Crystal & Space group & Functional & B$_0$ [GPa] \\
\hline
Sr$_7$Cu$_{16}$TiO$_{24}$ & C2, monoclinic & r²SCAN+U & 98 \\